Simulation summary

Within HSE06 on r2SCAN geometries, an O atom (bonded to 1 Ga and 3 Zn; 2.99 Å from the defect) at interstitial H (charge -1; as H on metal; nearest metals Zn at 1.7 Å, In at 1.9 Å, Zn at 2.8 Å, Zn at 2.9 Å and Zn at 3.2 Å) in amorphous In-Ga-Zn oxide (In:Ga:Zn = 1:3:6) (remark: such values missed their lab check; a learned potential made the glass; usually not the lowest form at this charge) is found to have a NQCC C_Q for ¹⁷O of 4.65 MHz.
H$_{2}$SO$_{4}$-induced splitting of Ti(OH)$_{3}$-OTi(OH)$_{3}$ (TiO$_{2}$ model cluster) at its Ti–O bond under aqueous conditions (3 further explicit waters, etchant at 1 mol/L, its parts already together, a path on which the metal first binds the new group) was studied in ωB97M-V/SMD//B3LYP-D4 (remark: this method missed its lab check; a lower path may exist; the metal has fewer neighbors than in many solids, so may react far more easily than its film; the metal may hold too few waters; ωB97M-V's barriers on metals are below measured ones; forms with a further bridge, which can be much lower, were left out), where its ΔG‡(25 °C, largest rise from reactants or any earlier minimum) equals 44.3 kJ/mol and its log10 of the reaction rate per bond in 1/s from the Eyring equation at 25 °C with the preassociated etchant complex at 1 M equals 5.0.
Within rev-vdW-DF2, As in place of one Si atom 0.3 Å below the Si-terminated C49-TiSi2(021) surface (axes a < c < b) (remark: the real surface would probably be partly covered by its own adatoms) is found to have a perpendicular height of arsenic measured from the outermost atoms of the clean surface of -0.19 Å, an off-centre displacement of the arsenic atom of 0.08 Å, an As–Si NN distance of 2.54 Å, an As–Ti NN distance of 2.72 Å, a q$_{Bader}$(As) of -0.68 e and a maximal displacement magnitude among host atoms of 0.06 Å.
Within r2SCAN-D4//ωB97X-D3(BJ), the dissociation of AuF$_{3}$ into AuF$_{2}$ and F in the gas phase (remark: not checked against measurements) is found to have a D_0 of 1.84 eV.
Within r2SCAN on r2SCAN+rVV10 geometries, the reaction Si-CH3 + HCl → Si-Cl + CH4 of one molecule with one Si-CH3 bond in porous OSG (SiCOH) with CH3/Si = 2/3 (Si$_{27}$C$_{18}$O$_{45}$H$_{54}$ cell) (at one 1.84 Å bond picked for a low transition state, with the attacked Si bonded to O at 1.62, O at 1.62, O at 1.63 and C at 1.84 Å, and the leaving C to 3 H and 1 Si at angles of 111°, 111° and 112° to the bond) (remark: the same calculation in r2SCAN+rVV10 missed its lab check on reaction energies; the glass is a bond-switching model) is found to have a ΔE$_{rxn}$ (vs. free molecule + empty glass, by-product removed to the gas phase, negative = favourable) of -1.08 eV.
A loss peak (mostly the O-H stretch of hydrogen-bonded OH bonded to two Hf) in the infrared difference spectrum (after less before, reacting groups only, field normal to the surface, 20 cm-1 line width) of the step Mo(CO)6 → Mo(CO)5* + CO on hydroxylated m-HfO$_{2}$(-111) surface (OH coverage: 2.3 nm⁻² terminal, 2.3 nm⁻² bridging) (1.3 nm² cell) was studied in r2SCAN+rVV10 (remark: not checked against measurements; the product may have lower forms), where its lost infrared intensity, normalised to one cell and quoted for a single line of matching height equals 38 km/mol.
Within PBEsol, rutile-structured TiO$_{2}$ with 4 aluminum substituted for titanium and 2 missing oxygen atoms per 16 formula units (lowest arrangement found, stress-free, space group C2/m, the ideal rutile cell's axes a ≤ b) (remark: the same calculation in r2SCAN+rVV10 missed its lab check; undoped rutile TiO2 comes out much too soft) is found to have a frequency of the soft mode polarized along a of 268 1/cm, an ω$_{soft}$ (E ∥ b) of 211 1/cm, a soft-mode frequency along the c axis of 165 1/cm, a fractional soft-mode contribution to ε$_{ion}$ along a of 0.18, a b-axis soft-mode contribution normalized to the b-axis ionic dielectric constant of 0.11 and a soft-mode share of the c-axis lattice permittivity of 0.24.
Within rev-vdW-DF2, the elementary step MoO$_{2}$(C$_{2}$H$_{5}$)Cl* + * → MoO$_{2}$Cl* + C$_{2}$H$_{5}$* on Mo(110) (remark: this method puts whole depositions too far uphill) is found to have a reaction energy at infinite separation of the adsorbed species of -0.35 eV.